DFT results

Calculations on a surface Zr atom (bonded to 6 O, and to N of the adsorbate; 0.9 Å below the adsorbate-free surface's top heavy atom; one of 2 alike) beside intact adsorbed Ti(NMe2)4 on pristine (-111) facet of m-ZrO2 (areal coverage of 0.75 per square nanometer) with r²SCAN+rVV10 yield a min. Zr-O bond distance of 2.09 angstrom, a maximum Zr–O bond length of 2.33 angstrom and a length of the Zr-N bond to the adsorbed species of 2.29 angstrom.